| formula | case | method | remark | net spin on the atom (in its Voronoi cell) [electrons] |
|---|---|---|---|---|
| diamond cubic Si | Cᵢ-In_Si pair, charge 0, spin 1/2, about Cs symmetry, nucleus: Si with 1 C at 1.80 Å, 3 Si at 2.33 to 2.48 Å and 1 In at 3.02 Å, 1.8 Å from the atom with the most spin | PBEsol on HSE06 geometries | sensitive to the k-mesh | 0.007 |